crystal & system & method & remark & ⁷¹Ga quadrupolar coupling constant C_Q [MHz] & EFG asymmetry parameter η \\
\hline
am-InGaZnO₄ & Ga atom (bonded to 6 O; 3.79 Å from the defect) at interstitial H (charge +1; as a hydroxyl; nearest metals Ga at 2.4 Å, Zn at 2.4 Å, Zn at 2.5 Å, Zn at 2.8 Å and Ga at 2.9 Å) & r²SCAN & such values missed their lab check; a learned potential made the glass & 11.9 & 0.16 \\